compound  space group  case  method  computed bandgap energy [eV]  experimental value
GaNbO4  Cmmm  -  PBE+rVV10L  1.62  -
InGaO3  #148  +2% (0001) biaxial strain, out-of-plane dimension fixed  HSE06@PBE  2.59  unstrained InGaO3 (β-Ga2O3 type, C2/m): band gap = 3.3 eV (approximate)